Simulation summary

r2SCAN predicts that Ti2Mo2Ru(110) surface in #139 (outermost layer Ti2Mo2Ru, subsurface Ti2Mo2Ru) has a tensile surface stress averaged over directions of 2.5 N/m.

r2SCAN gives a dilute Ga impurity in NiPtSi2 in #11 (remark: it replaces Si) a heat of solution at saturation of 0.13 eV and a change of volume of 1.4 Å³ per solute atom.

HSE06 predicts that a substitutional carbon impurity at the oxygen site in beta-Cs2I4O11 (at (0.06, 0.75, 0.72) on a 4e lattice site) has a transition level above valence band (+1/0) of 1.80 eV, a transition level below conduction band (+1/0) of 2.53 eV, a transition level above valence band (0/-1) of 2.66 eV, a transition level below conduction band (0/-1) of 1.67 eV, a transition level above valence band (-1/-2) of 2.74 eV and a transition level below conduction band (-1/-2) of 1.59 eV.

r2SCAN+rVV10 with HSE06 band edges predicts that an aluminum vacancy defect in GaAlSb2 in #122 (remark: further charges may be stable) has a transition level above valence band (+1/-1) of 0.14 eV, a transition level below conduction band (+1/-1) of 1.28 eV, a transition level above valence band (-1/-2) of 0.43 eV, a transition level below conduction band (-1/-2) of 0.99 eV, a transition level above valence band (-2/-3) of 0.68 eV and a transition level below conduction band (-2/-3) of 0.73 eV.